DFT results

AgGaOS (space group P21/c) by DFT-PBEsol → hole mass (harmonic mean over directions) 1.107 m_e
Mg4Ag3 (space group I4/mmm) by MACE-MPA-0 (machine-learned potential) → bulk modulus 51 GPa
InSiS3 (space group P-31m), two-dimensional crystal, layer count 1 by MS1 → ionization potential 6.56 eV
Sr3Ga4 (space group Immm), (100) surface, slab thickness = 10.7 Å by WC (remark: doubtful: it includes the strain energy of another functional's geometry) → surface energy 0.90 J/m²
H3OBr, neutral bromine vacancy in a sheet, calculated in a cell of 35 atoms by r2SCAN+D3(BJ)-ATM (remark: doubtful) → ionization potential 4.66 eV
Sc3AlN4 (space group P2/m), neutral N vacancy (site 5 of 6), 32-atom cell, from the pure elements by DFT (LDA) (remark: doubtful: it includes the strain energy of another functional's geometry) → defect formation energy 4.59 eV
ThS2 (space group Fm-3m), neutral thorium vacancy, calculated in a cell of 48 atoms by DFT-HSE06 → calculated widest gap near the Fermi level 2.067 eV, net spin moment of the cell 4 μB, largest spin moment on one atom 0.373 μB
Ti4C3As (space group P63/mmc) by DFT (LDA) → density of states within about 0.4 eV of the Fermi level 0.364 states/eV per atom
Ti3Pd5 (space group P4/mmm), Cr substituting for Ti (next to 10 Pd and 4 Ti), 1 in 12 by DFT-r2SCAN (remark: doubtful) → net spin moment of the cell 2.511 μB
face-centered cubic Pd, substitutional arsenic impurity, 1-in-27 replacement by optB88-vdW → density of states within about 0.4 eV of the Fermi level 1.616 states/eV per atom
RbBrCl2 (space group R-3m), neutral bromine-on-chlorine antisite, relative to the pure elements, supercell of 48 atoms by AM05 (remark: doubtful: it includes the strain energy of another functional's geometry) → defect formation energy 0.21 eV
BaFeCoP2 (space group I-4m2), neutral Co-on-Fe antisite, 25-atom cell by DFT-PBEsol → density of states within about 0.4 eV of the Fermi level 0.611 states/eV per atom
GaAl7Sb7As (space group Pmm2) by SevenNet-l3i5 (machine-learned potential) → volume 29.5 Å³ per atom
In4Ga2TeSe5 (space group P3m1), germanium incorporated on the gallium sublattice (next to 1 In and 3 Se), 1-in-6 replacement by rev-vdW-DF2 (remark: doubtful) → net spin moment of the cell 0.117 μB, largest spin moment on one atom 0.018 μB
Y4Ir7Ge6 (space group Im-3m) by DFT-r2SCAN → density of states within about 0.4 eV of the Fermi level 0.348 states/eV per atom
Bi2Sb4Se4Te5 (space group P1), germanium incorporated on the antimony sublattice (site 3 of 4), 1-in-8 replacement by r2SCAN+D3(BJ) → lattice constant a 4.165 Å, lattice constant b 10.34 Å, lattice constant c 11.10 Å, mean distance from the doped site to its 6 nearest neighbours 2.972 Å, change in volume per atom -1.825 %
Y3Cu4Zn2 (space group C2/m), (010) surface, slab thickness = 8.5 Å by DFT (LDA) → density of states within about 0.2 eV of the Fermi level 0.698 states/eV per atom
Co3Si (space group I4/mmm), (100) surface, slab thickness = 3.5 Å by EV93 → density of states within about 0.2 eV of the Fermi level 1.162 states/eV per atom, spin polarisation near the Fermi level -72.01 %, largest spin moment on one atom 1.823 μB
MgYGe (space group I4/mmm), (001) surface, slab thickness = 7.6 Å by DFT-HSE06 (remark: doubtful: it includes the strain energy of another functional's geometry) → surface energy 0.91 J/m²
SnSTe (space group C2) by r2SCAN+SOC → density of states within about 0.4 eV of the Fermi level 0.247 states/eV per atom
Ti2Ru4Ni2AlSi3 (space group I4mm) by PET-OMat-S (machine-learned potential) → elastic Debye temperature 478.6 K
RaZnPF (space group P4/nmm), (101) surface, 7.6 Å film by HSEsol+SOC (remark: doubtful: it includes the strain energy of another functional's geometry) → surface energy 0.60 J/m²
Zr6PdTe2 (space group P31m), neutral zirconium vacancy (11-fold site), relative to the pure elements, supercell of 27 atoms by DFT-r2SCAN → defect formation energy 1.84 eV
Na2TiF6 (space group P-31m), neutral Na vacancy, 27-atom cell, from the pure elements by DFT-r2SCAN → defect formation energy 7.14 eV